RuAl(110), terrace coverage 4.0 F/nm², etch step *RuF3 + *F → RuF4(g) (the Ru is an adatom, and takes F from the terrace), 1.00 nm² cell; RPBE//r2SCAN+rVV10 (remark: not checked against measurements; its electronic state is in doubt; r2SCAN+rVV10's magnetism here may be an artefact); reaction energy (to the adsorbed products, before desorption): 1.15 eV